Computed values

LDA on r2SCAN+rVV10 geometries run on a free-standing (101) film of 6 cation layers cut from anatase (I41/amd) TiO2, 2×1 cell, bare, doped with 2 Nd for Ti and 1 O vacancy per 39 Å² cell, dopants in the second cation layer (remark: the same calculation in r2SCAN+rVV10 missed its lab check; includes a move of the O vacancy to the surface) finished: energy of segregation from the centre of the film (negative if favourable) = -0.229 eV per Nd